DFT results

formula  space group  case  theory  result
MgPd₉Cu₂  P4/mmm  neutral Cu vacancy (V_Cu), 48-atom cell, from the pure elements  PET-MAD-S 1.6 (machine-learned potential)  formation energy 1.57 eV
BaAgInP₂  C2/m  -  r²SCAN  volume 26.6 Å³/atom
Cd₂SePo  I4̄2d  -  r²SCAN  density 6.392 g/cm³; mean distance to the nearest neighbour 2.732 Å; lattice constant a 6.445 Å; lattice constant c 12.83 Å; mean distance from Se to its 4 nearest neighbours 2.673 Å
GdCu4In  F-43m  neutral In vacancy, 24-atom cell, from the pure elements  BEEF-vdW  formation energy 1.86 eV